Simulation summary

compound  symmetry  case  method  remark  result  lab value
L12 Ni3Ge  Pm-3m, No. 221  -  PBEsol  doubtful  density of states within about 0.2 eV of the Fermi energy 0.479 states/eV per atom  -
AlCu  P63/mmc  -  rev-vdW-DF2  -  density of states within about 0.2 eV of the Fermi energy 0.273 states/eV per atom; average Fermi velocity 7.725 10⁵ m/s  -
body-centered cubic tantalum  -  under 3 GPa  PBEsol  -  density of states within about 0.2 eV of the Fermi energy 1.286 states/eV per atom; average Fermi velocity 6.225 10⁵ m/s; unscreened plasma energy averaged over polarisation directions 9.225 eV; orientation-averaged ρλ product 4.078 10⁻¹⁶ Ω m²  Ta (Im-3m) at ambient pressure: plasma energy 6.2 eV
TaCo2Al  P4/mmm  -  PBEsol  -  density of states within about 0.2 eV of the Fermi energy 0.732 states/eV per atom; average Fermi velocity 3.596 10⁵ m/s; GH 100.4 GPa; modulus of elasticity (Hill average) 260.9 GPa; single-crystal elastic constant C11 335.8 GPa; single-crystal elastic constant C12 151.1 GPa  -
ZrTi2NbN4  P4mm, No. 99  -  r2SCAN  -  density of states within about 0.2 eV of the Fermi energy 0.405 states/eV per atom; GH 167.0 GPa; modulus of elasticity (Hill average) 418.5 GPa; single-crystal elastic constant C11 497.1 GPa; single-crystal elastic constant C12 231.5 GPa; single-crystal elastic constant C13 132.0 GPa  -
AlB2-type yttrium diboride  P6/mmm, No. 191  -  PBEsol  -  density of states within about 0.2 eV of the Fermi energy 0.330 states/eV per atom; average Fermi velocity 6.010 10⁵ m/s; unscreened plasma energy averaged over polarisation directions 5.272 eV; unscreened plasma energy in the basal plane 5.488 eV; ħω_p,c 4.813 eV; orientation-averaged ρλ product 11.24 10⁻¹⁶ Ω m²  -
L10 NiCu  -  -  PBEsol  doubtful  density of states within about 0.2 eV of the Fermi energy 1.141 states/eV per atom  -
CuMgAs  P4/nmm  -  revTPSS  -  density of states within about 0.2 eV of the Fermi energy 0.335 states/eV per atom  -
TaNbSi  P3m1, No. 156  -  WC  -  density of states within about 0.2 eV of the Fermi energy 0.494 states/eV per atom; average Fermi velocity 5.180 10⁵ m/s  -
AgCuSn2  P3m1  -  revPBE+D3(BJ)  -  density of states within about 0.2 eV of the Fermi energy 0.449 states/eV per atom  -
TaV2CN2  P3m1  -  PBEsol  -  density of states within about 0.2 eV of the Fermi energy 0.508 states/eV per atom; GH 217.2 GPa; modulus of elasticity (Hill average) 534.6 GPa; single-crystal elastic constant C11 592.0 GPa; single-crystal elastic constant C12 205.6 GPa; single-crystal elastic constant C13 137.0 GPa  -
LaNi2Si2  I4/mmm, No. 139  -  revPBE  -  density of states within about 0.2 eV of the Fermi energy 0.757 states/eV per atom  -